Simulation summary

With LAK on r2SCAN geometries, we obtain for an O atom (of a hydroxyl; neighbours Zn at 2.11 Å (which has 3 O), In at 2.16 Å (5 O), Ga at 2.28 Å (5 O); H at 0.965 Å; 0.97 Å from the defect) at interstitial H (charge -1; as a hydroxyl; nearest metals Zn at 2.6 Å, In at 2.7 Å, Ga at 2.7 Å, Zn at 2.8 Å and Ga at 2.9 Å) in amorphous InGaZnO4 of low density (4.75 g/cm³) (remark: such values missed their lab check; a learned potential made the glass; metals trap two of the electrons, and in HSE06 such forms are almost never as stable as charge +1; includes a lasting rearrangement of the glass) a quadrupole coupling C_Q of ¹⁷O of -7.09 MHz and a field-gradient asymmetry η of 0.58.